Computed values

Task: estimate the PBEsol+D3 result for the (001) surface plane of monoclinic NaSbS2 (film thickness 14.2 Å).
Answer: ionisation energy 4.63 eV

Task: estimate the DFT (PBEsol) result for FeNi2Pt4 [Immm].
Answer: N(E) within ~0.4 eV of EF 1.247 states/eV per atom, spin polarisation of the electronic states near the Fermi level -23.74 %, max. atomic spin moment ms 2.969 μB and mixing enthalpy with respect to Immm FeNi6 and Immm FePt6 -62.07 meV/atom

Task: estimate the r2SCAN+SOC result for Al on the B site (8-fold site) in CaW2B6 [Immm] (1 out of 18).
Answer: N(E) within ~0.4 eV of EF 0.282 states/eV per atom

Q: What does HSEsol give for CsRu2As2 [I4/mmm]?
A: The N(E) within ~0.4 eV of EF is 0.558 states/eV per atom.

Task: estimate the hybrid DFT (HSE06) result for LaPt2Ni3 [P6/mmm].
Answer: calculated bandgap energy 0.00 eV

Q: What does DFT (PBEsol) give for the (001) surface plane of Ag6Al [C2/m] (film thickness 6.3 Å)?
A: The N(E) within ~0.2 eV of EF is 0.296 states/eV per atom.

Q: What does DFT (PBEsol) give for the (10-11) surface of V3Mn2Al2 [R-3m] (7.0 Å film)?
A: The nearest-neighbor distance averaged over all atoms is 2.379 Å, the slab thickness between the outermost nuclei is 6.412 Å and the minimum nearest-neighbour distance is 2.302 Å.

Task: estimate the DFT (r2SCAN) result for a neutral O interstitial in LaAg2O4 [I41/a] (28-atom cell).
Answer: maximum host-atom displacement Δr_max 0.492 Å

Q: What does DFT-LDA give for the (110) surface of Ti2MoCu [Fm-3m] (8.7 Å film)?
A: The N(E) within ~0.2 eV of EF is 1.030 states/eV per atom.

Q: What does DFT (PBEsol) give for Fe2CoNi3 [P-3m1]?
A: The net magnetization is 1.41 μ_B/atom.

Q: What does PET-MAD-S 1.6 (machine-learned potential) give for MgHgZn4Te6 [Cm]?
A: The K0 is 43 GPa.

Task: estimate the HSE12s result for the (10-10) surface plane of Ba2PdSn6 [P-3m1] (film thickness 11.9 Å) (remark: doubtful).
Answer: work function φ 2.96 eV